First-principles data

At the HSE06 level, Niᵢ in cubic gallium arsenide shows a d_min(Ni–As), q = +1 of 2.36 Å.